Simulation summary

With DFT-HSE06, we obtain for N on O's site next to a vacancy of La in hexagonal La2O3 (P-3m1) (charge +1, spin 1/2, on the O site with 4 La at a mean 2.39 Å, about C1 symmetry, nucleus: La with 7 O at 2.35 to 2.61 Å and 1 N at 2.96 Å, 2.96 Å from the atom with the most spin) a site spin magnetisation (Voronoi-cell integration) of 0.003 electrons and a f-orbital spin population in the atom's PAW sphere of 0.001 electrons.
Calculations on substitutional Fe in Si-I (charge +1, spin 3/2, about Cs symmetry, nucleus: Fe with 4 Si at 2.36 to 2.43 Å, part of the defect and with the most spin) with r²SCAN on HSE06 geometries (remark: not fully relaxed; another electronic state than HSE06's; may be spin-contaminated; sensitive to the k-mesh) yield a site spin magnetisation (Voronoi-cell integration) of 3.165 electrons.
Calculations on a substitutional P impurity at the Si site in Si2N2O (Cmc21) (charge -2, spin 1/2, about C1 symmetry, nucleus: P with 1 O at 1.63 Å and 1 N at 1.76 Å, part of the defect and with the most spin) with PBEsol on HSE06 geometries (remark: this charge is never the stable one) yield a site spin magnetisation (Voronoi-cell integration) of 0.613 electrons.
Calculations on a substitutional Mn impurity at the Hf site in monoclinic HfO2 (charge -1, spin 2, about C1 symmetry, nucleus: Mn with 6 O at 1.88 to 2.26 Å, part of the defect and with the most spin) with r²SCAN on HSE06 geometries yield a site spin magnetisation (Voronoi-cell integration) of 3.795 electrons.
With PBEsol on HSE06 geometries, we obtain for a Si-on-N antisite in beta-Si3N4 (charge 0, spin 1/2, on the N site with 3 Si at a mean 1.73 Å, about C3h symmetry, nucleus: Si with 3 N at 1.72 to 1.73 Å and 1 Si at 2.12 Å, 2.12 Å from the atom with the most spin, mean of 3 alike) (remark: this charge is never the stable one) a site spin magnetisation (Voronoi-cell integration) of 0.032 electrons.
Calculations on Fe on Sn's site in rutile SnO2 (P42/mnm) (charge -1, spin 5/2, about D2h symmetry, nucleus: Sn with 6 O at 2.05 to 2.07 Å, 4.76 Å from the atom with the most spin, mean of 4 alike) with DD-PBE0 on HSE06 geometries yield a site spin magnetisation (Voronoi-cell integration) of 0.000 electrons.
Calculations on a vacant In site in zinc-blende InP (F-43m) (charge 0, spin 1/2, about Cs symmetry, nucleus: In with 4 P at 2.56 to 2.57 Å, 4.36 Å from the atom with the most spin, mean of 2 alike) with DFT-HSE06 (remark: a lower, rearranged state exists; the state is in doubt) yield a site spin magnetisation (Voronoi-cell integration) of 0.021 electrons, a local s-channel spin population (PAW-sphere projection) of 0.008 electrons, a site-projected net spin of p character (PAW sphere) of 0.010 electrons and a d-orbital spin population in the atom's PAW sphere of 0.003 electrons.
With PBEsol on HSE06 geometries, we obtain for a vacancy of C next to interstitial H in 3C-SiC (F-43m) (3C polytype, charge 0, spin 1/2, about C2v symmetry, nucleus: Si with 4 C at 1.87 to 1.89 Å, 3.0 Å from the atom with the most spin, mean of 4 alike) (remark: another electronic state than HSE06's) a site spin magnetisation (Voronoi-cell integration) of 0.007 electrons.
Calculations on a substitutional Cr impurity at the Si site in α-quartz SiO2 (P3221) (charge 0, spin 1, about C2 symmetry, nucleus: Cr with 4 O at 1.74 Å, part of the defect and with the most spin) with DD-PBE0 on HSE06 geometries yield a site spin magnetisation (Voronoi-cell integration) of 1.849 electrons.
With r²SCAN on HSE06 geometries, we obtain for a substitutional Ni impurity at the Ga site in monoclinic Ga2O3 (charge 0, spin 1/2, on the Ga site with 6 O at a mean 2.00 Å, about C1 symmetry, nucleus: O with 3 Ga at 1.88 to 2.13 Å and 1 Ni at 1.89 Å, 1.89 Å from the atom with the most spin) a site spin magnetisation (Voronoi-cell integration) of -0.031 electrons.
With DFT-HSE06, we obtain for a pair made of a substitutional N impurity at the O site and a substitutional N impurity at the O site in alpha-Al2O3 (charge +1, spin 1/2, about C1 symmetry, nucleus: Al with 5 O at 1.84 to 1.99 Å and 1 N at 1.93 Å, 1.93 Å from the atom with the most spin) a site spin magnetisation (Voronoi-cell integration) of 0.001 electrons, a local s-channel spin population (PAW-sphere projection) of -0.001 electrons, a site-projected net spin of p character (PAW sphere) of -0.002 electrons and a d-orbital spin population in the atom's PAW sphere of 0.001 electrons.
With DFT-HSE06, we obtain for a substitutional Ti impurity at the Zr site in monoclinic ZrO2 (charge +2, spin 1, about C1 symmetry, nucleus: Ti with 7 O at 1.89 to 2.17 Å, part of the defect, 2.11 Å from the atom with the most spin) (remark: a lower, rearranged state exists) a site spin magnetisation (Voronoi-cell integration) of -0.060 electrons, a local s-channel spin population (PAW-sphere projection) of -0.003 electrons, a site-projected net spin of p character (PAW sphere) of -0.005 electrons and a d-orbital spin population in the atom's PAW sphere of -0.058 electrons.
With r²SCAN on HSE06 geometries, we obtain for a pair made of a vacant Ga site and a vacant P site in zinc-blende GaP (charge -1, spin 1/2, about Cs symmetry, nucleus: P with 4 Ga at 2.36 to 2.37 Å, 5.84 Å from the atom with the most spin, mean of 2 alike) (remark: this charge is never the stable one) a site spin magnetisation (Voronoi-cell integration) of 0.009 electrons.
Calculations on a pair made of interstitial H and interstitial H in ordered Hf0.5Zr0.5O2 (Pc) (polar orthorhombic phase, Hf and Zr in alternate (001) planes, charge -1, spin 1/2, about C1 symmetry, nucleus: Hf with 7 O at 2.06 to 2.24 Å, 6.36 Å from the atom with the most spin, mean of 2 alike) with r²SCAN on HSE06 geometries (remark: this charge is never the stable one) yield a site spin magnetisation (Voronoi-cell integration) of 0.009 electrons.
With PBEsol on HSE06 geometries, we obtain for a pair made of a vacant Si site and interstitial H in zinc-blende Si0.5Ge0.5 (F-43m) (an ordered alloy, charge 0, spin 1/2, about Cs symmetry, nucleus: Ge with 3 Si at 2.40 to 2.50 Å and 1 H at 2.75 Å, 3.71 Å from the atom with the most spin, mean of 2 alike) a site spin magnetisation (Voronoi-cell integration) of 0.034 electrons.